Within r2SCAN meta-GGA, the (0 0 1) face of Ni2La3As2N3 [I4/mmm] (outermost layer N, subsurface La) is found to have a work function Φ of 2.24 eV.
The (10-10) face of titanium nitride (Ti3N) [R-3c] (outermost layer Ti3N, subsurface Ti3N) was studied in r2SCAN meta-GGA, where its work function Φ equals 3.18 eV.
Within r2SCAN meta-GGA, the (10-11) surface of CeMgTl [P-62m] (ending in Mg over Ce) is found to have a work function Φ of 2.92 eV.
The (1 0 0) face of Magnéli phase W10O29 (outermost layer WO, subsurface O, O and O) was studied in r2SCAN meta-GGA, where its work function Φ equals 6.27 eV.